r2SCAN shifted to the HSE06 gap gives CaLaGaO4 (space group #62) a direct-transition absorption onset at α = 1 × 10⁴ cm⁻¹ of 5.33 eV, a computed optical absorption onset relative to Eg of 0.18 eV, a direct-transition absorption onset at α = 10 × 10⁴ cm⁻¹ of 6.20 eV, a direct optical absorption coefficient α at λ = 589 nm of 0.00 per μm and a η_max of an ideal 0.5 μm thick solar cell (direct transitions only) of 0.0 %.
r²SCAN gives LaAu3Sn2 (space group #71) a minimum gold–tin bond distance d_min of 2.65 Å and a minimum lanthanum–gold bond distance d_min of 3.15 Å.
r²SCAN predicts that Mg2Pt3Zn (space group P-3m1) has a volume per atom of 14.9 Å³ per atom.
r²SCAN gives CrRh7 (space group #225) a 400–700 nm absorption cross section per volume of a sphere in water in the small-particle limit of 8.0 μm²/μm³ and a 700–1350 nm absorption cross section per volume of a sphere in water in the small-particle limit of 1.7 μm²/μm³.
r2SCAN+rVV10 predicts that KLaS2 (space group R-3m) has a zz component of the K electric-field-gradient tensor in its principal axis system of -1.06 ×10²¹ V/m², a η of the EFG at K of 0.00, a magnitude of CQ(K) of 1.54 MHz, a frequency of the uppermost K NQR line of 0.772 MHz, a zz component of the La electric-field-gradient tensor in its principal axis system of 5.76 ×10²¹ V/m² and a η of the EFG at La of 0.00.
r²SCAN predicts that Ag4Au2Sn3 (space group C2/m) has a minimum gold–tin bond distance d_min of 2.80 Å, a minimum silver–tin bond distance d_min of 2.84 Å and a minimum silver–gold bond distance d_min of 2.86 Å.
r²SCAN predicts that Cd3Al2Si3O12 garnet has a B0 of 181 GPa.
r²SCAN gives BaAu9Sb2 (space group R-3m) a 400–700 nm absorption cross section per volume of a sphere in water in the small-particle limit of 20 μm²/μm³ and a 700–1350 nm absorption cross section per volume of a sphere in water in the small-particle limit of 4.6 μm²/μm³.